Simulation summary

r²SCAN on r²SCAN+rVV10 geometries predicts that reacted SiH2(NHtBu)2 (split into C8H20N2Si (on O and Ru) and 2 × H (on Ru)) on Ru(0001) surface with a 1/4 ML p(2×2) oxygen adlayer in hcp hollow sites (adsorption density 0.57 nm⁻²) (remark: other products may be lower) has a work function with the adsorbate of 4.38 eV.

r²SCAN on r²SCAN+rVV10 geometries gives intact adsorbed MeOH on pristine Pd(111) (adsorption density 0.95 nm⁻²) a work function with the adsorbate of 4.62 eV.

r²SCAN on r²SCAN+rVV10 geometries gives intact adsorbed SiMe2(NMe2)2 on pristine Cu(100) (adsorption density 0.99 nm⁻²) a work function with the adsorbate of 2.90 eV.